r²SCAN gives Ta substituting for W (site 1 of 2) in W4MoC5 in P-6m2 (1 in 16) a ΔE$_{sub}$ of -0.2 eV.
GGA-PBEsol gives Ru$_{\mathrm{Nb}}$ in tetragonal perovskite KNbO$_3$ (1 in 8) a ΔE$_{sub}$ of 6.9 eV.